DFT results

* HfTaZrSi6 (space group P2): r2SCAN meta-GGA DOS near E_F (about ±0.2 eV) 0.251 states/eV per atom